HSE06 predicts that Os on In's site in bixbyite In2O3 in Ia-3 (charge +1, spin 1, on the In site with 6 O at a mean 2.18 Å, about Ci symmetry, nucleus: In with 6 O at 2.13 to 2.24 Å, 3.36 Å from the atom with the most spin, mean of 2 alike) has a ¹¹⁵In nuclear quadrupole coupling constant of 138 MHz, an asymmetry parameter η of 0.62 and a site spin magnetisation (Voronoi-cell integration) of 0.000 electrons.
DD-PBE0 on HSE06 geometries predicts that a vacancy of O in InGaZnO4 in P2/m (Ga and Zn ordered in rows, charge +1, spin 1/2, on the O site with 3 In and 1 Zn at a mean 2.12 Å, about Cs symmetry, nucleus: In with 5 O at 2.12 to 2.22 Å, 3.42 Å from the atom with the most spin, mean of 2 alike) (remark: this charge is never the stable one) has a ¹¹⁵In nuclear quadrupole coupling constant of 222 MHz and a site spin magnetisation (Voronoi-cell integration) of 0.129 electrons.
HSE06 gives In incorporated on the Hf sublattice in polar orthorhombic HfO2 in Pca21 (charge 0, spin 1/2, about C1 symmetry, nucleus: In with 7 O at 2.07 to 2.47 Å, part of the defect, 2.47 Å from the atom with the most spin) (remark: a lower, rearranged state exists; the electron may be partly the host's own) a ¹¹⁵In nuclear quadrupole coupling constant of -154 MHz, an asymmetry parameter η of 0.76, a site spin magnetisation (Voronoi-cell integration) of 0.000 electrons, a spin-up minus spin-down s occupation in the atom's PAW sphere of -0.004 electrons, a Np↑ − Np↓ in the atom's PAW sphere of -0.002 electrons and a d-orbital spin population in the atom's PAW sphere of 0.004 electrons.